When KLiSeO4 (space group Imm2) is calculated with PBEsol, the calculated band gap is 3.94 eV.

When Ti4PdS8 (space group I-4m2) is calculated with LDA (remark: doubtful: it includes the strain energy of another functional's geometry), the formation energy is -1.32 eV/atom.

When Cr2Rh3 (space group I4/mmm) is calculated with HISS, the calculated band gap is 0.00 eV.

We ran EV93 on FePd2Ni (space group P2/m) and found that its density of states within about 0.4 eV of the Fermi level is 0.945 states/eV per atom, its spin polarisation near the Fermi level is -64.56 % and its largest spin moment on one atom is 3.084 μB.

When Ge substituting for Si (5-fold site) in La2VIr4Si3 (space group P-4m2) (1 in 9) is calculated with HISS, the density of states within about 0.4 eV of the Fermi level is 0.360 states/eV per atom, the spin polarisation near the Fermi level is -8.79 % and the largest spin moment on one atom is 1.829 μB.

We ran PBEsol on Ti2Co3Al3 (space group P4mm) and found that its density of states within about 0.4 eV of the Fermi level is 0.635 states/eV per atom.

When ZnGaNS (space group Pmc2_1) is calculated with r²SCAN, the volume is 15.1 Å³/atom.

When Br substituting for O (site 1 of 3) in a sheet of AsO2 (1 in 16) is calculated with LAK (remark: doubtful: it includes the strain energy of another functional's geometry), the substitution energy is 1.22 eV.

We ran PBE0-1/3 on Ba3AsPS8 (space group P3m1) (remark: doubtful: it includes the strain energy of another functional's geometry) and found that its energy of mixing from Ba3P2S8 and Ba3As2S8 in the P-3m1 structure is 1.963 meV/atom.

When an Au atom occupying a Ga lattice site (Au_Ga) in D019 Fe3Ga (substitution level 1/6) is calculated with HSE06, the density of states within about 0.4 eV of the Fermi level is 0.377 states/eV per atom, the spin polarisation near the Fermi level is -38.18 %, the net spin moment of the cell is 52.58 μB and the largest spin moment on one atom is 3.135 μB.

When the (10-10) surface of Y3Pd2Zn (space group P-3m1) (12.8 Å film) is calculated with r²SCAN, the work function is 3.24 eV.

When the Ti2FePt(110) surface (space group P4/mmm) (thickness t = 8.1 Å) is calculated with PBEsol, the surface energy is 2.31 J/m2.

We ran r²SCAN on Sb substituting for Zr (site 2 of 2) in Mg2Zr3O8 (space group C2/m) (1 in 6) and found that its substitution energy is 7.63 eV.

We ran rVV10 on a Te atom occupying a Se lattice site (Te_Se) (site 3 of 4) in 4H-NbSe2 (substitution level 1/24) and found that its density of states within about 0.4 eV of the Fermi level is 0.755 states/eV per atom.

When a two-dimensional crystal of VSnS4 (space group Pmn2_1) (number of layers: 1) is calculated with HISS, the magnetic moment is 0.17 μB/atom.

We ran r2SCAN+rVV10 on Hf substituting for Zr in PbZrO3 (space group Pbam) (1 in 8) (remark: doubtful: it includes the strain energy of another functional's geometry) and found that its substitution energy is -0.23 eV.